Computed values

According to PBEsol, CaAg₂La (Fm-3m) has a ρ(300 K) of 24.3 μΩ-cm.